{"formula": "OH-terminated α-cristobalite SiO2(101) with 4.9 OH nm⁻² as single silanols", "case": "reaction O-Si(SiCl3)Cl2* + glycol → O-Si(SiCl3)Cl(OCH2CH2OH)* + HCl (co-reactant's ligand exchange; following O-H* + Si2Cl6 → O-Si(SiCl3)Cl2* + HCl; the grafted Si is bonded to one O of the surface; SiCl3 = trichlorosilyl), 1.63 nm² supercell", "xc": "HSE06-D3(BJ)//r2SCAN+rVV10 with a CCSD(T) cluster correction", "remark": "not checked against measurements", "binding energy of the reactant to the surface (negative if bound) [eV]": -0.99, "reaction energy from separated reactants to separated products [eV]": -0.41, "reaction energy ΔEr before product desorption, referenced to the separated reactants [eV]": -0.86, "desorption energy of the gas-phase product [eV]": 0.45}
{"formula": "short-circuited TiN(111)/Hf0.5Zr0.5O2(001)/TiN(111) capacitor with a polar Pca2_1 film and Ti-terminated electrodes", "case": "8 cation planes thick, ordered alloy, rock-salt TiN strained to fit the film, abrupt single-domain model, polarization counted from cubic fluorite, with 1/2 O removed and 1/2 F added for each outermost cation at its top interface, polarized away from the top interface, at the interface that the polarization points away from", "xc": "r2SCAN+rVV10", "remark": "not checked against measurements; the film became distorted at an interface", "maximum vertical offset Δz of the film's O from its outermost cations (positive toward the electrode) [angstrom]": 1.66}
{"formula": "adsorbate-free Cu(111)", "case": "C atom (in C8H13Pt; bonded to 3 C and Pt) of the adsorbed product of the step Pt(MeCp)Me3 → Pt(MeCp)Me2* + Me*, adsorption density 1.14 nm⁻²", "xc": "r2SCAN on r2SCAN+rVV10 geometries", "remark": "the product may have lower forms", "C Bader charge (ground state) [e]": -0.11, "Bader charge on C in the core-hole state, including the charge of the hole [e]": -1.22, "change in adsorbate Bader electron population from the ground state to the core-hole state (overestimates electron transfer)": 0.69}
{"formula": "In-Ga-Zn oxide (amorphous, 1:1:2 metal atomic ratio)", "case": "O atom (bonded to 1 Ga and 3 Zn at 1.87 to 2.06 Å), quenched, defect-free, sample ID 7", "xc": "r2SCAN with semicore states", "remark": "such values missed their lab check; a learned potential made the glass", "C_Q (e²qQ/h) of ¹⁷O [MHz]": -2.90}
{"formula": "IGZO", "sg": "No. 10", "case": "defect pair of substitutional lithium on the zinc site and substitutional nitrogen on the oxygen site, ordered-cation cell, O site, neighbours 2 Ga + 2 Zn, d_avg = 2.03 Å, M = 0 μB (q = 0), M = 1 μB (q = -1), metastable at q = 0", "xc": "r2SCAN + one-dimensional multiphonon theory with HSE06 coupling", "remark": "one charge is never the lowest (negative U); a lower electronic state was found; one charge would lose its carrier to a band; other routes probably dominate; such values missed their lab check badly, and real capture can be far faster", "hole-capture cross section of the -1 charge state at 300 K, direct multiphonon process [cm²]": 1.4e-19}
{"formula": "HfO2(001) (monoclinic, aminated, 3.8 bridging NH2 + 3.8 bridging OH per nm²)", "case": "Mo atom (in ClMoO2; bonded to 2 O and Cl, and to N and O of the surface) of the adsorbed product of the step N-H* + MoO2Cl2 → N-MoO2Cl* + HCl, adsorption density 0.95 nm⁻²", "xc": "PBEsol ΔSCF on r2SCAN+rVV10 geometries", "remark": "its lab check passed, but had no case like this; the surface is metastable, as it has a lower form; its calibration, in a metal, may not carry over; the product may have lower forms; less sure, as electrons probably drifted into a level that the hole pulls down; functionals disagree widely; less sure for a transition metal in a compound", "Mo 3d5/2 binding energy (referenced to the vacuum level of the adsorbate-free surface, calibrated to one measured line) [eV]": 235.98}
{"formula": "indium zinc oxide (amorphous, 5 In per 1 Zn)", "case": "In atom (bonded to 5 O; 3.70 Å from the defect) at an O vacancy (charge +2; the missing O was bonded to 3 In; nearest metals In at 2.3 Å, In at 2.4 Å, In at 2.4 Å, In at 3.2 Å and In at 3.5 Å)", "xc": "LAK on r2SCAN geometries", "remark": "such values missed their lab check, which had only other elements; a learned potential made the glass", "¹¹⁵In quadrupolar coupling constant C_Q [MHz]": 203}
{"formula": "Si(111), with one OH on each top Si atom, after replacing 2.6 OH per nm² by F", "case": "1.15 nm² cell", "xc": "HSE06//r2SCAN+rVV10", "remark": "r2SCAN+rVV10 missed its lab check on level shifts", "E_VBM − E_vac for the upper half of the slab [eV]": -5.34, "E_CBM − E_vac for the slab's top half [eV]": -3.79}
{"formula": "the aqueous cleavage of the Si-O bond of Si(CH3)2(OH)-OSiH3 (a cluster model of a low-k organosilicate) by HF with H3PO4", "case": "3 further explicit waters, etchant at 1 mol/L, its parts already together, associative path", "xc": "ωB97M-V/SMD//B3LYP-D4", "remark": "this method missed its lab check", "ΔE_elec of the reactant complex vs. separated reactants [kJ/mol]": -45.1, "ΔE_elec of TS1 (Si–F formation, 2 H transfers) vs. separated reactants [kJ/mol]": 14.3, "ΔE_elec of the intermediate (adduct) vs. separated reactants [kJ/mol]": -21.3, "ΔE‡_elec (separated reactants → TS2, Si–O bond rupture, 2 × H transfer) [kJ/mol]": 4.3, "ΔEel(separated reactants → product complex) [kJ/mol]": -55.7}
{"formula": "rhodium", "sg": "No. 225", "case": "atomic fluorine adsorbed on the (111) surface, unreconstructed stepped (332) surface, 12.3 Å wide terraces, close-packed B steps with triangular microfacets, one F at the terrace center every 8.0 Å parallel to the step, each bound to 1 terrace Rh", "xc": "GGA-PBEsol", "remark": "not checked against measurements; on a coarse k-mesh; may be a saddle", "E − E(most stable mid-terrace site) [eV]": 0.17}
{"formula": "β-phase ZrF4(100)", "case": "ligand transfer F* + SOCl2 → Cl* + SOFCl, which hands Cl to a top Zr atom (originally bonded to 6 F), 1.54 nm² surface cell", "xc": "transition-state theory on RPBE//r2SCAN+rVV10", "remark": "r2SCAN+rVV10 missed its lab check on barriers; a higher saddle may lie on the way; a lower path may exist", "log10(rate/s⁻¹) per free site, from the gas at 1 Torr and 150 °C": -13.9, "log10(rate/s⁻¹) per free site, from the gas at 1 Torr and 250 °C": -11.2, "log10(rate/s⁻¹) per free site, from the gas at 1 Torr and 350 °C": -9.3}
{"formula": "CH2OH adsorbed on Al/Cu-terminated θ-CuAl2(101)", "xc": "optB88-vdW//rev-vdW-DF2", "remark": "the same calculation in rev-vdW-DF2 missed its lab check", "formation energy w.r.t. CH4(g) + H2O(g) + H2(g) [eV]": 0.93}
{"formula": "reaction Mo(CH2CHCH2)(Cp)* → Mo(Cp)* + CH2CHCH2* on Mo(111)", "xc": "harmonic transition-state theory on r2SCAN+rVV10//rev-vdW-DF2", "remark": "the same calculation in rev-vdW-DF2 missed its lab check on barriers; an adsorbate's ring lies on the surface, and has nearly left its metal; the barrier may be too low, as DFT didn't follow the whole path", "log10 of the forward rate constant in s⁻¹ at 200 °C": 10.8, "log10 of the forward rate constant in s⁻¹ at 300 °C": 11.1, "log10 of the forward rate constant in s⁻¹ at 400 °C": 11.4}
{"formula": "5-cation-layer CeO2(111) slab (fluorite, Fm-3m) in vacuum", "case": "surface excess of 2 O per 51 Å² on each side, as peroxo species", "xc": "r2SCAN+rVV10", "remark": "not checked against measurements", "mean bond length of peroxide O bound to 3 cations at the surface [angstrom]": 2.43, "surface average Bader charge of peroxidic oxygen bound to 3 cations [e]": -0.70}
{"formula": "polar orthorhombic (Pca21) HfO2 with Ce on 12.5% of the cation sites", "case": "clamped to the polar phase's (001) plane at -2% biaxial strain, in its own lowest orientation, one quasi-random Hf28Ce4O64 cell", "xc": "r2SCAN+rVV10", "Ce effective coordination number": 6.7, "mean Ce bond length [angstrom]": 2.264, "Hf effective coordination number": 6.7, "mean Hf bond length [angstrom]": 2.132, "O effective coordination number": 3.4, "mean O bond length [angstrom]": 2.143}
{"formula": "Ni3Si", "sg": "Pm-3m", "case": "Br trapped at a vacancy of Si, Br next to 12 Ni, including the vacancy's formation, Br taken from HBr with release of H2, removed Si referred to the pure element", "xc": "RPBE on rescaled r2SCAN geometries", "remark": "not checked against measurements", "heat of solution without zero-point correction [eV]": 5.24, "solution energy with zero-point vibrational energy (ZPVE) evaluated at the r2SCAN level [eV]": 5.24}
{"formula": "hexagonal lanthanum oxide", "sg": "No. 164", "case": "defect pair of substitutional fluorine on the oxygen site and substitutional nitrogen on the oxygen site, charge -1, spin 1/2, on the O site with 6 La at a mean 2.73 Å and the O site with 4 La at a mean 2.39 Å, about Cs symmetry, nucleus: La with 6 O at 2.37 to 2.97 Å and 1 N at 2.40 Å, 3.82 Å from the atom with the most spin", "xc": "HSE", "remark": "hardly checked against measurements for such a metal; this charge is never the stable one; the defect's images may have set the spin's place; the orbital term is left out, and may be large; the isotropic part lacks core polarization", "isotropic HFCC for lanthanum-139 [MHz]": -7.29, "¹³⁹La dipolar hyperfine term A_dip (A∥ = A_iso + 2A_dip) [MHz]": 5.68}
{"formula": "GaN:Mg,Sn (25 and 25 cat%, respectively), layered hexagonal structure with the layers fixed flat", "case": "zero stress, one Ga24Mg12Sn12N48 special quasirandom structure (SQS)", "xc": "LDA", "remark": "not checked against measurements", "total energy difference with respect to the wurtzite phase [meV per formula unit]": 275.9}
{"formula": "inward diffusion of O at the Ru(10-10) surface", "case": "the most weakly bound atom of an adsorbed layer of 14.4 O atoms/nm² (10 per cell), with the others left on the surface, from its most stable site up to 2.15 Å deep to that 2.15 to 4.3 Å deep", "xc": "RPBE + harmonic transition-state theory on rescaled rev-vdW-DF2 geometries and vibrations", "remark": "not checked against measurements", "common logarithm of the first-order rate constant (s⁻¹) at 200 °C": -9.6, "common logarithm of the first-order rate constant (s⁻¹) at 300 °C": -5.6, "common logarithm of the first-order rate constant (s⁻¹) at 400 °C": -2.8}
{"formula": "step Ir(acac)3* → Ir(acac)2* + acac* on the (211) face of iridium precovered by 1.1 acetylacetonate adsorbates per nm²", "case": "1.82 nm² cell, acac: acetylacetonate", "xc": "RPBE//rev-vdW-DF2", "remark": "any barrier to entering the layer is left out; DFT didn't follow the whole path", "energy of the activated complex relative to the reactant in the gas phase [eV]": 2.30}
{"formula": "amorphous In-Ga-Zn oxide (In:Ga:Zn = 4:1:1)", "case": "metal with a share of the trapped electrons at interstitial H (charge -1; with two electrons trapped on metals)", "xc": "r2SCAN ΔSCF", "remark": "not checked against measurements; a learned potential made the glass; without the cell's charged background, about 0.2 eV higher per unit of positive charge; most sites may ionize in a larger cell; some sites include a lasting rearrangement of the glass; most sites are probably less stable than at charge +1", "Zn 2p XPS binding-energy shift from the element's average in the defect-free film (mean over 4 Zn-occupied sites) [eV]": -0.20, "lowest shift in Zn 2p core-electron binding energy (ΔCEBE) among 4 zinc sites, measured from the zinc mean in the defect-free film [eV]": -0.40, "shift in Zn 2p core-electron binding energy (ΔCEBE) from the Zn average of the film without defects, maximum of 4 zinc sites [eV]": 0.01}
{"formula": "Mn_Ti at the (131) twin boundary in C54 TiSi2", "case": "substituting on the most compressed Ti site, one solute atom per 0.73 nm², with a the shortest axis and c the longest", "xc": "r²SCAN", "remark": "not checked against measurements", "bulk-to-segregation-site energy difference for the solute, substitutional in bulk TiSi2 as reference (negative = exothermic segregation) [eV]": 0.19}
{"formula": "Sn-doped InSb (F-43m, 4.5×10²⁰ cm⁻³, 3.12% of In sites substituted)", "case": "neutral dopants in a periodic supercell, lattice constants fixed at the undoped r2SCAN+rVV10 values, without SOC", "xc": "r²SCAN", "remark": "the same calculation in HSE06 missed its lab check", "theoretical doping-induced change in the separation of the host-like conduction and valence band edges [eV]": -0.067}
{"formula": "NbAs", "sg": "I41md", "case": "free-standing 1.13 nm thick (112) film, 10 atomic layers, unlike faces with the top one Nb-terminated, with 3.2 N atoms/nm² adsorbed in an ordered layer on the top face, 300 K, current along [11-1]", "xc": "PBEsol + non-self-consistent spin-orbit coupling on rescaled r2SCAN geometries", "remark": "not checked against measurements; functionals differ widely on its moments", "width-normalised ballistic conductance for a chemical potential shift of -0.2 eV [G₀/nm]": 2.14, "width-normalised ballistic conductance for a chemical potential shift of -0.1 eV [G₀/nm]": 2.34, "width-normalised ballistic conductance for a chemical potential shift of +0.1 eV [G₀/nm]": 2.87, "width-normalised ballistic conductance for a chemical potential shift of +0.2 eV [G₀/nm]": 2.86}
{"formula": "Ta4N5", "sg": "I4/m", "case": "interstitial Ca", "xc": "r²SCAN", "remark": "not checked against measurements", "solution energy of Ca relative to bulk Ca [eV]": 0.29}
{"formula": "bixbyite indium oxide", "case": "defect pair of substitutional molybdenum on the indium site and the fluorine interstitial, charge 0, spin 1, on the In site with 6 O at a mean 2.19 Å, about C1 symmetry, nucleus: O with 1 Mo at 1.96 Å and 2 In at 2.10 to 2.17 Å, 1.96 Å from the atom with the most spin", "xc": "r2SCAN on HSE06 geometries", "CQ(¹⁷O) [MHz]": 3.77, "spin density integrated over the atom's Voronoi cell [electrons]": 0.042}
{"formula": "Zn2SnO4 (P4122) with F on 6.25% of the O sites (3.1×10²¹ cm⁻³)", "case": "periodic array of neutral dopants, site beside 3 Zn and 1 Sn, at the undoped r2SCAN lattice, site symmetry 1, no spin-orbit coupling", "xc": "r²SCAN", "remark": "the same calculation in HSE06 missed its lab check; another form is close in energy, and other methods may prefer it", "theoretical doping-induced change in the separation of the host-like conduction and valence band edges [eV]": -0.210}
{"formula": "Si3N4 on the polar faces of Al0.25Ga0.75N", "case": "N atom (bonded to 1 H at 1.02 Å and 2 Si at 1.69 to 1.72 Å; 2.8 Å from the defect's centre; 2.8 Å into the amorphous Si3N4 from the interface at the metal face (0001) of Al0.25Ga0.75N) at an N dangling bond (backed by two Si and one Ga) (charge -1; 1.1 Å into the amorphous Si3N4 from the interface at the metal face (0001) of Al0.25Ga0.75N) in a stack", "xc": "PBEsol ΔSCF on HSE06 geometries", "remark": "atoms' shifts narrowly missed their lab check; one small model of the interface; includes this model's interface dipole", "N 1s XPS chemical shift relative to the average binding energy inside defect-free Al0.25Ga0.75N [eV]": -0.35, "ΔE_init(N 1s) relative to the mean binding energy inside defect-free Al0.25Ga0.75N [eV]": -1.18, "final-state contribution to the N 1s binding-energy shift relative to the mean line inside defect-free Al0.25Ga0.75N [eV]": 0.83}
{"formula": "In-Ga-Zn oxide (amorphous, 1:4:1 metal atomic ratio)", "case": "O atom (neighbours Ga at 1.95 Å (which has 4 O), Ga at 2.02 Å (5 O), Zn at 2.03 Å (4 O), Ga at 2.09 Å (5 O); 2.08 Å from the defect) at an O vacancy holding one H (charge -1; as H on metal; the missing O was bonded to 1 In, 1 Ga and 2 Zn; nearest metals Zn at 1.9 Å, Zn at 2.0 Å, Ga at 2.2 Å, In at 2.2 Å and Ga at 3.4 Å)", "xc": "r²SCAN", "remark": "not checked against measurements; a learned potential made the glass; metals trap two of the electrons, and in HSE06 such forms are almost never as stable as charge +1; includes a lasting rearrangement of the glass; without the cell's charged background, about 0.2 eV higher per unit of positive charge; with the core hole its sign may differ", "initial-state O 1s core-level binding energy shift relative to the O average in the defect-free film [eV]": 1.17, "ΔEB(O 1s, initial state) with respect to the same site in the defect-free cell [eV]": 0.77}
{"formula": "hexagonal boron nitride", "case": "antisite nitrogen on the boron sublattice, M_tot = 1 μ_B at q = +1, M_tot = 0 μ_B at q = 0", "xc": "DD-r2SCAN", "charge-state transition level (0/+) referenced to the VBM [eV]": 2.60, "charge-state transition level (0/+) under the CBM [eV]": 4.13}
{"formula": "F-covered Pd(111) at a coverage of 5.1 F atoms/nm², starting from the clean surface", "case": "0.79 nm² surface cell", "xc": "r2SCAN+rVV10", "remark": "from a provisional projection; its electronic state is in doubt; r2SCAN+rVV10's magnetism here may be an artefact", "baseline mean ICOHP per surviving Pd–Pd back bond, prior to modification, surface Pd that goes on to bond 1 added F [eV]": -0.91, "⟨ICOHP⟩ of intact Pd–Pd backbonds, after modification, surface Pd with 1 added F [eV]": -0.85}
{"formula": "Ru at the (310)[001] Σ5 STGB of bcc W", "case": "substitutional at W site, 6.3 solute atoms/nm²", "xc": "PBEsol + Landauer transport", "remark": "the same calculation in r2SCAN missed its lab check on pure metals' clean boundaries; the solute changed the boundary's structure; the functionals differ widely on the added resistance; may not be converged", "increase in resistance-area product over the clean boundary [fΩ m²]": 0.070, "RA product [fΩ m²]": 1.10, "mean electron reflection probability [%]": 51.2, "Landauer conductance per unit cross-sectional area [×10¹⁵ S/m²]": 0.4642}